First-principles data

| Compound | Symmetry | Method | Remark | Formation enthalpy [eV/atom] |
|---|---|---|---|---|
| W2MoPd | P4/mmm | PET-MAD-S 1.6 (machine-learned potential) | - | 0.24 |
| BaSrF2Br2 | P4mm | GGA-PBEsol | - | -3.19 |
| Mg$_{3}$Pt$_{6}$CoNi$_{2}$ | C2/m | HSE | doubtful | -0.69 |
| Rh$_{2}$Al$_{3}$ | P$\bar{3}$m1 | MACE-MPA-0 (machine-learned potential) | - | -0.85 |
| YAgO$_{2}$ | P2/m | rev-vdW-DF2 | doubtful: it includes the strain energy of another functional's geometry | -2.36 |
| YTiGe | P4/nmm | PET-OMat-S (machine-learned potential) | - | -0.72 |
| Ag$_{5}$Sn | R32 | r²SCAN | - | 0.01 |
| Hf$_{4}$InB$_{2}$P | P$\bar{6}$m2 | optB88-vdW | - | -0.70 |
| MnCoS2 | P-4m2 | HSE | doubtful: it includes the strain energy of another functional's geometry | 0.08 |
| Ni$_{2}$PtPd | P4/mmm | optB88-vdW | - | -0.03 |
| MgPd$_{3}$Ag$_{2}$ | P$\bar{3}$m1 | PET-OMat-S (machine-learned potential) | - | -0.33 |
| Ti$_{3}$Ru$_{2}$Cu | P4/mmm | r²SCAN | - | -0.57 |